DFT results

amorphous In-Ga oxide (In:Ga = 3:1), In atom (bonded to 6 O; 3.04 Å from the defect) at interstitial H (charge -1; as H on metal; nearest metals In at 1.8 Å, In at 2.2 Å, In at 2.5 Å, In at 3.0 Å and In at 3.1 Å); r²SCAN (remark: such values missed their lab check, which had only other elements; a learned potential made the glass; usually not the lowest form at this charge); ¹¹⁵In C_Q: 182 MHz; asymmetry parameter η of the electric field gradient tensor: 0.52
melt-quenched amorphous InGaZnO4 (quench rate 270 K/ps), In atom (bonded to 6 O at 2.12 to 2.32 Å), defect-free, quenched sample 8; HSE06 on r2SCAN geometries (remark: such values missed their lab check, which had only other elements; a learned potential made the glass; the sign means little, as η is near 1); ¹¹⁵In C_Q: -93 MHz
amorphous indium zinc oxide with an atomic In:Zn ratio of 5:1, In atom (bonded to 6 O at 2.09 to 2.34 Å), defect-free, quenched sample 1; r2SCAN with semicore states (remark: such values missed their lab check, which had only other elements; a learned potential made the glass); ¹¹⁵In C_Q: -154 MHz
amorphous indium zinc oxide with an atomic In:Zn ratio of 1:3, In atom (bonded to 5 O; 3.95 Å from the defect) at interstitial H (charge -1; as H on metal; nearest metals Zn at 1.7 Å, Zn at 1.8 Å, In at 2.7 Å, Zn at 2.7 Å and Zn at 2.9 Å); LAK on r2SCAN geometries (remark: such values missed their lab check, which had only other elements; a learned potential made the glass; usually not the lowest form at this charge); ¹¹⁵In C_Q: -174 MHz
non-crystalline In–Ga–Zn oxide with [In]:[Ga]:[Zn] = 3:1:2, In atom (bonded to 5 O at 2.04 to 2.33 Å), defect-free, quenched sample 2; r2SCAN with semicore states (remark: such values missed their lab check, which had only other elements; a learned potential made the glass; the sign means little, as η is near 1); ¹¹⁵In C_Q: -121 MHz
amorphous In-Zn oxide (In:Zn = 1:2), In atom (bonded to 6 O; 2.56 Å from the defect) at interstitial H (charge -1; as a hydroxyl; nearest metals In at 2.6 Å, Zn at 2.7 Å, In at 2.8 Å, Zn at 2.8 Å and Zn at 2.9 Å); HSE06 on r2SCAN geometries (remark: such values missed their lab check, which had only other elements; a learned potential made the glass; metals trap two of the electrons, and in HSE06 such forms are almost never as stable as charge +1; includes a lasting rearrangement of the glass); ¹¹⁵In C_Q: -149 MHz
amorphous In2O3, In atom (bonded to 6 O; to 5 O without the defect; 3.65 Å from the defect) at an O vacancy holding two H (charge 0; as two H on metals; the missing O was bonded to 4 In; nearest metals In at 1.8 Å, In at 2.4 Å, In at 2.5 Å, In at 3.1 Å and In at 3.7 Å); r²SCAN (remark: such values missed their lab check, which had only other elements; a learned potential made the glass); ¹¹⁵In C_Q: -307 MHz; asymmetry parameter η of the electric field gradient tensor: 0.42
amorphous indium gallium oxide with an atomic In:Ga ratio of 1:1, In atom (bonded to 5 O; 3.75 Å from the defect) at an O vacancy holding one H (charge +1; as H on metal; the missing O was bonded to 4 In; nearest metals In at 2.2 Å, In at 2.3 Å, In at 2.4 Å, In at 2.5 Å and In at 3.7 Å); HSE06 on r2SCAN geometries (remark: such values missed their lab check, which had only other elements; a learned potential made the glass); ¹¹⁵In C_Q: -167 MHz
non-crystalline In–Ga–Zn oxide with [In]:[Ga]:[Zn] = 1:2:1, In atom (bonded to 6 O at 2.09 to 2.28 Å), defect-free, quenched sample 3; HSE06 on r2SCAN geometries (remark: such values missed their lab check, which had only other elements; a learned potential made the glass); ¹¹⁵In C_Q: 138 MHz
non-crystalline In–Ga–Zn oxide with [In]:[Ga]:[Zn] = 5:1:6, In atom (neighbours O at 2.09, 2.18, 2.24, 2.26 and 2.33 Å; H at 1.87 Å; nearest metal In at 3.06 Å; 1.87 Å from the defect) at an O vacancy holding two H (charge 0; as two H on metals; the missing O was bonded to 3 In; nearest metals In at 2.0 Å, In at 2.4 Å, In at 2.5 Å, In at 2.6 Å and In at 3.1 Å); HSE06 on r2SCAN geometries (remark: such values missed their lab check, which had only other elements; a learned potential made the glass; includes a lasting rearrangement of the glass); ¹¹⁵In C_Q: -188 MHz; asymmetry parameter η of the electric field gradient tensor: 0.63
amorphous In-Ga-Zn oxide (In:Ga:Zn = 3:1:1), In atom (bonded to 5 O; 3.51 Å from the defect) at interstitial H (charge +1; as a hydroxyl; nearest metals In at 2.4 Å, In at 2.8 Å, Zn at 2.8 Å, In at 2.8 Å and In at 2.9 Å); LAK on r2SCAN geometries (remark: such values missed their lab check, which had only other elements; a learned potential made the glass); ¹¹⁵In C_Q: 245 MHz
non-crystalline In–Ga–Zn oxide with [In]:[Ga]:[Zn] = 2:2:1, In atom (bonded to 5 O at 2.03 to 2.21 Å), defect-free, quenched sample 6; r²SCAN (remark: such values missed their lab check, which had only other elements; a learned potential made the glass); ¹¹⁵In C_Q: 333 MHz; asymmetry parameter η of the electric field gradient tensor: 0.78
non-crystalline In–Ga–Zn oxide with [In]:[Ga]:[Zn] = 10:1:1, In atom (bonded to 5 O; 2.88 Å from the defect) at interstitial H (charge +1; as a hydroxyl; nearest metals In at 2.5 Å, In at 2.6 Å, In at 2.7 Å, In at 2.9 Å and In at 3.1 Å); r²SCAN (remark: such values missed their lab check, which had only other elements; a learned potential made the glass; includes a lasting rearrangement of the glass; the sign means little, as η is near 1); ¹¹⁵In C_Q: 133 MHz; asymmetry parameter η of the electric field gradient tensor: 0.98
amorphous In-Ga-Zn oxide (In:Ga:Zn = 4:1:1), In atom (bonded to 5 O; 3.32 Å from the defect) at interstitial H (charge -1; as a hydroxyl; nearest metals In at 2.4 Å, Zn at 2.5 Å, In at 2.5 Å, In at 2.8 Å and In at 2.9 Å); LAK on r2SCAN geometries (remark: such values missed their lab check, which had only other elements; a learned potential made the glass; metals trap two of the electrons, and in HSE06 such forms are almost never as stable as charge +1; includes a lasting rearrangement of the glass); ¹¹⁵In C_Q: -127 MHz
amorphous indium zinc oxide with an atomic In:Zn ratio of 2:1, In atom (bonded to 6 O; 3.86 Å from the defect) at interstitial H (charge -1; as H on metal; nearest metals Zn at 1.6 Å, In at 2.1 Å, In at 3.1 Å, In at 3.6 Å and Zn at 3.6 Å); HSE06 on r2SCAN geometries (remark: such values missed their lab check, which had only other elements; a learned potential made the glass; usually not the lowest form at this charge); ¹¹⁵In C_Q: -282 MHz
amorphous indium zinc oxide with an atomic In:Zn ratio of 1:1, In atom (bonded to 5 O and 1 H; to 6 O without the defect; 2.01 Å from the defect) at an O vacancy holding two H (charge +2; as one H on metal and a hydroxyl; the missing O was bonded to 4 In; nearest metals In at 2.0 Å, In at 2.1 Å, In at 2.4 Å, In at 2.6 Å and In at 3.5 Å); LAK on r2SCAN geometries (remark: such values missed their lab check, which had only other elements; a learned potential made the glass; the sign means little, as η is near 1); ¹¹⁵In C_Q: 94 MHz
non-crystalline In–Ga–Zn oxide with [In]:[Ga]:[Zn] = 2:1:1, In atom (bonded to 5 O; to 6 O without the defect; 3.25 Å from the defect) at interstitial H (charge -1; as H on metal; nearest metals In at 1.7 Å, In at 2.1 Å, Zn at 2.5 Å, In at 3.2 Å and In at 3.4 Å); HSE06 on r2SCAN geometries (remark: such values missed their lab check, which had only other elements; a learned potential made the glass; usually not the lowest form at this charge; includes a lasting rearrangement of the glass); ¹¹⁵In C_Q: -117 MHz
non-crystalline In–Ga–Zn oxide with [In]:[Ga]:[Zn] = 1:3:2, In atom (with a share of the trapped electrons; neighbours O at 2.07, 2.17 and 2.24 Å; nearest metal In at 2.91 Å; 1.82 Å from the defect) at an O vacancy (charge 0; the missing O was bonded to 2 In, 1 Ga and 1 Zn; nearest metals In at 1.8 Å, In at 1.9 Å, Ga at 2.2 Å, Zn at 2.5 Å and Ga at 3.6 Å); LAK on r2SCAN geometries (remark: such values missed their lab check, which had only other elements; a learned potential made the glass; the sign means little, as η is near 1); ¹¹⁵In C_Q: 289 MHz; asymmetry parameter η of the electric field gradient tensor: 0.99
non-crystalline In–Ga–Zn oxide with [In]:[Ga]:[Zn] = 4:2:3, In atom (bonded to 5 O; 2.53 Å from the defect) at interstitial H (charge +1; as a hydroxyl; nearest metals Zn at 2.3 Å, Zn at 2.4 Å, Zn at 2.4 Å, In at 2.5 Å and Ga at 3.0 Å); LAK on r2SCAN geometries (remark: such values missed their lab check, which had only other elements; a learned potential made the glass); ¹¹⁵In C_Q: -160 MHz
non-crystalline In–Ga–Zn oxide with [In]:[Ga]:[Zn] = 1:4:1, In atom (bonded to 4 O at 2.07 to 2.16 Å), defect-free, quenched sample 2; LAK on r2SCAN geometries (remark: such values missed their lab check, which had only other elements; a learned potential made the glass); ¹¹⁵In C_Q: 197 MHz